When Cs2AuInI6 in P4/mmm, no. 123 is calculated with GGA-PBEsol, the mean atomic volume is 39.9 Å^3/atom.
We ran GGA-PBEsol on In4GaN5 in R-3m, no. 166 (remark: doubtful: the gap is so narrow that the bands may be inverted) and found that its hole conductivity effective mass (directional harmonic mean) is 0.559 mₑ.
We ran r²SCAN on HfSe2 in Fm-3m, no. 225 and found that its formation enthalpy is -1.11 eV atom⁻¹.
We ran GGA-PBE on PtCoO2 in R-3m, no. 166 (-0.75% biaxial strain parallel to (0001)) and found that its mean atomic volume is 10.4 Å^3/atom.